{"formula": "CuBiP2Se6 (monolayer, CuInP2S6-type)", "case": "relaxed from a polar start, dipole up", "xc": "HSE06 on r²SCAN+rVV10 geometries", "remark": "not checked against measurements; another form is lower than the polar one", "perpendicular 2D polarization P_⊥ (positive from bottom to top) [pC/m]": 2.55, "V(top vacuum) − V(bottom vacuum) [V]": 0.288}
{"formula": "iodine transfer from SiI2CH3* to the Sc/Si-terminated ScSi(010) surface (c < a < b axis convention) to give SiICH3* and I*", "xc": "RPBE//rev-vdW-DF2", "remark": "not checked against measurements", "ΔE_r (each adsorbed species calculated separately) [eV]": 0.63}
{"formula": "amorphous In-Zn oxide (In:Zn = 1:5)", "case": "O atom (bonded to 4 Zn; 3.29 Å from the defect) at interstitial H (charge +1; as a hydroxyl; nearest metals Zn at 2.4 Å, Zn at 2.5 Å, Zn at 2.5 Å, Zn at 2.6 Å and Zn at 2.6 Å)", "xc": "LAK on r²SCAN geometries", "remark": "such values missed their lab check; a learned potential made the glass; includes a lasting rearrangement of the glass", "NQCC C_Q for ¹⁷O [MHz]": -2.25}
{"formula": "B4 zinc monoxide", "case": "sodium–sulfur defect pair (NaZn–SO), charge +1, C1 symmetry, local vibrational mode: the highest of 3 found about its light atoms, mainly a stretch of O-S", "xc": "r2SCAN", "remark": "its lab check passed, but had no case like this", "harmonic vibrational frequency [cm-1]": 644, "harmonic wavenumber ω for the ³⁴S-labeled defect (³⁴S replacing its own ³²S) [cm-1]": 639, "harmonic wavenumber after ¹⁶O → ¹⁸O isotopic substitution of one oxygen atom 1.72 Å from the defect's sulfur [cm-1]": 622}
{"formula": "monoclinic (P21/c) ZrO2 with Al on 12.5% of the cation sites and compensating vacancies on 3.12% of the O sites", "case": "clamped to the polar phase's (111) plane at +2% biaxial strain, in its own lowest orientation, one quasi-random Zr28Al4O62 cell", "xc": "r2SCAN", "remark": "not checked against measurements; the polar phase is strongly distorted", "energy relative to the polar orthorhombic Pca2_1 film [meV per formula unit]": 18.3}
{"formula": "Al7BN8", "sg": "No. 8", "case": "iridium on the boron site (IrB), ordered compound, μ_i set to the pure elements", "xc": "r²SCAN with HSE06 band edges", "remark": "not converged with the cell's size; not checked against measurements", "formation energy for E_F in the middle of the band gap [eV]": 4.39, "favoured charge state with the Fermi energy at the middle of the band gap [e]": 0.00}
{"formula": "reactant complex of the gas-phase reaction MoCp2 + Si(OH)2(OSiH3)2 → MoH(OSi(OH)(OSiH3)2)Cp2", "case": "triplet; second reactant: a molecular model of a geminal silanol; surface modeled: silica", "xc": "r²SCAN-D4//ωB97X-D3(BJ)", "remark": "not checked against measurements", "relative enthalpy ΔH at 298 K (isolated reactants taken as zero) [kJ mol⁻¹]": -41.9}
{"formula": "bare Co(0001)", "case": "surface Co atom (bonded to H and 9 Co, and to Al of the adsorbate; level with the adsorbate-free surface's top heavy atom) beside the adsorbed product of the step AlHMe2 → AlMe2* + H*, coverage 1.19 per nm²", "xc": "RPBE ΔSCF on r²SCAN+rVV10 geometries", "remark": "its lab check passed, but had no case like this; the product may have lower forms; about the mean of a spin-split line", "Co 2p3/2 chemical shift referenced to the substrate's own Co 2p3/2 line [eV]": -0.09}
{"formula": "ordered Hf0.5Zr0.5O2", "sg": "No. 7", "case": "strontium–tantalum defect pair (SrHf–TaHf), ordered phase of the alloy, minimum-energy defect configuration at each q", "xc": "r2SCAN", "remark": "the spin is unsure; the pair may not be bound; not checked against measurements", "relaxation volume ΔV_rel of the -3 charge state, Fermi energy at the valence band edge [Å3]": 15.9, "relaxation volume at charge -3, Fermi level at the bottom of the conduction band [Å3]": 9.7, "strain derivative of the defect formation energy, dE_f/dε, for biaxial tension in the (001) plane, q = -3, E_F at the VBM [meV/%]": -182, "strain derivative of the defect formation energy under uniaxial tension along [100], charge state -3, Fermi level at the VBM [meV/%]": -9}
{"formula": "zinc-blende ZnSe", "sg": "No. 216", "case": "lithium–vacancy defect pair (LiZn–VSe), charge -1, C3v symmetry, local vibrational mode: the only one, 2-fold degenerate", "xc": "HSE06 at r²SCAN's lattice", "remark": "the structure may be metastable in r2SCAN", "vibrational wavenumber in the harmonic approximation using a cell with 64 sites and a single k point [cm-1]": 374}
{"formula": "ordered AlSb0.125As0.875", "sg": "No. 216", "case": "nickel on the aluminum site (NiAl), ordered alloy, 16e Wyckoff site, mixed As3Sb1 coordination shell, average bond length 2.49 Å", "xc": "DD-RSH-CAM", "minimum Ni–As interatomic distance in charge state 0 [Å]": 2.45, "off-center distance of the Ni dopant, charge state 0 [Å]": 0.18, "minimum Ni–As interatomic distance in charge state -1 [Å]": 2.47, "off-center distance of the Ni dopant, charge state -1 [Å]": 0.13}
{"formula": "tetragonal perovskite barium metatitanate", "case": "manganese on the barium site (MnBa)", "xc": "r2SCAN", "remark": "the perfect host is probably unstable at 0 K", "minimum Mn–O interatomic distance in charge state +2 [Å]": 1.81, "off-center distance of the Mn dopant, charge state +2 [Å]": 1.26, "minimum Mn–O interatomic distance in charge state +1 [Å]": 1.89, "off-center distance of the Mn dopant, charge state +1 [Å]": 1.30}